Calculated properties

Within r2SCAN+rVV10, a surface Al atom (bonded to 5 O; 1.5 Å below the adsorbate-free surface's top heavy atom) beside intact adsorbed WF6 on bare α-Al2O3(0001) (coverage 0.73 per nm²) (remark: partly dissociated, with a bond stretched by over 18%; at best metastable, as a reacted form is lower; a bond of the surface opens) is found to have a distance from Al to its nearest bonded O neighbour of 1.79 angstrom and a d_max(Al–O) of 1.89 angstrom.